Calculated properties

| formula | space group | system | functional | height above the unrelaxed terrace [Å] | shortest Ag-Cu distance [Å] |
|---|---|---|---|---|---|
| copper | Fm-3m | Ag impurity on the (111) surface, Ag adsorbed at a terrace fcc site, one atom every 7.6 Å along the step direction, unreconstructed stepped (332) surface with 11.7 Å wide terraces separated by close-packed, {111}-microfaceted B steps | GGA-PBEsol | 1.99 | 2.52 |